Simulation summary

| Compound | Symmetry | System | Method | Remark | E_surf [J m-2] |
|---|---|---|---|---|---|
| LiNbO2 | P63/mmc | (0001) surface | r2SCAN | may be polar | 2.28 |
| Sc3As2Te | I4/mmm | (001) surface | r2SCAN | - | 0.47 |
| CaGa₃Ni(100) surface | I4mm | spin polarisation off | r2SCAN | - | 1.10 |
| MgO₂V(101̄4) surface | R3̄m | - | r2SCAN+U+rVV10 | - | 1.47 |
| Be₂N₂Ti(0001) surface | P6₃/mmc | - | r2SCAN | - | 0.96 |
| C₅GeSi₄(301) surface | P2₁ | - | r2SCAN | - | 2.75 |
| HfSc(213̄0) surface | P6̄m2 | - | r2SCAN | - | 1.70 |
| defect chalcopyrite CdAl2Se4 | I-4 | (100) surface | r2SCAN+rVV10 | - | 0.68 |
| BaCa3Te2Se2 | P4/nmm | (001) surface | r2SCAN+rVV10 | - | 0.38 |
| L10 platinum manganese(110) surface | - | - | r2SCAN | - | 2.09 |
| GeNdSc(001) surface | I4/mmm | - | r2SCAN | - | 0.76 |
| tetragonal zircon BiVO4 | I41/amd | (100) surface | r2SCAN | - | 0.38 |
| Ge₂O₆Ti(100) surface | C2/c | - | r2SCAN | - | 0.66 |
| Ge₅KY₄(010) surface | Cmcm | - | PBEsol | - | 0.09 |
| Al₂SnZr(111) surface | I4/mmm | - | r2SCAN | - | 0.98 |
| CFe₁₂N₂(110) surface | C2/c | - | r2SCAN | - | 2.06 |
| ZrNi4In | F-43m | (111) surface, another cut | r2SCAN | - | 1.99 |
| Cu2BeGeSe4 | I-42m | (111) surface | r2SCAN | - | 0.44 |
| Cu₂SiTe₄Zn(110) surface | I4̄ | - | r2SCAN | - | 0.49 |
| La₄O₁₃Si₄(100) surface | P1̄ | - | r2SCAN | - | 0.76 |
| Ru₂ScY(311) surface | Fm3̄m | - | r2SCAN | - | 1.69 |
| LaO₃Si(102̄) surface | P2₁/c | - | r2SCAN | - | 0.92 |
| wurtzite-derived zinc antimony nitride(001) surface | Cmc2₁ | - | r2SCAN | may be polar | 1.44 |
| CsCl-type CaPd(111) surface | Pm3̄m | - | r2SCAN | - | 0.90 |
| CaCo₂Si₂(103) surface | I4/mmm | spin polarisation off | r2SCAN | - | 1.60 |
| AuNb₆Pd(201) surface | Pm3̄ | - | r2SCAN | - | 2.44 |
| O₃ScTl(0001) surface | R3̄ | - | r2SCAN | - | 0.88 |
| Cu₉La₃Ni₂(123) surface | Immm | spin polarisation off | r2SCAN | - | 1.14 |
| Sc6Ta2C7 | C2/m | (20-1) surface | r2SCAN | - | 1.41 |
| GeSi | P-3m1 | (11-20) surface | r2SCAN | - | 1.22 |
| V5S8 | P63/mmc | (10-11) surface | r2SCAN | - | 0.82 |
| Cu₆SSe₃(111) surface | Cmm2 | - | r2SCAN | - | 0.44 |